cubic GaP, Cd–Cd complex (Cd_Ga–Cd_Ga), charge -1, spin 1/2, about C2v symmetry, nucleus: P with 2 Ga at 2.30 Å and 2 Cd at 2.52 Å, with the most spin; r²SCAN on HSE06 geometries (remark: the isotropic part lacks core polarization); ³¹P isotropic hyperfine interaction a_iso 107 MHz; ³¹P anisotropic hyperfine coupling constant b (A∥ = a + 2b) 106 MHz
zinc blende InP, P–P complex (P_In–P_In), charge +1, spin 1/2, about C1 symmetry, nucleus: P with 1 P at 2.23 Å and 3 In at 2.59 to 2.64 Å, 4.1 Å from the atom with the most spin; HSE (remark: this charge is never the stable one; the isotropic part lacks core polarization); ³¹P isotropic hyperfine interaction a_iso 87.0 MHz; ³¹P anisotropic hyperfine coupling constant b (A∥ = a + 2b) 20.1 MHz